orthorhombic sodium lithium manganese oxide (Na3Li5MnO6) (Cmc21, orthorhombic)
functional: r²SCAN
net magnetization: 0.20 μ_B/atom

triclinic C32H22CuN8O4S4 (P1, triclinic), 2 GPa
functional: r²SCAN+D3(BJ)
net magnetization: 0.01 μ_B/atom

tetragonal intermetallic Ti3Co2Cu2 (I4/mmm, tetragonal)
functional: r²SCAN+rVV10
net magnetization: 0.21 μ_B/atom

tetragonal iron boride (Fe2B) (I4/mcm, tetragonal), parallel (FM) spin order
functional: r²SCAN
net magnetization: 1.55 μ_B/atom
measured: Fe2B (I4/mcm): saturation moment per atom 1.27 μB (0 K, absolute saturation)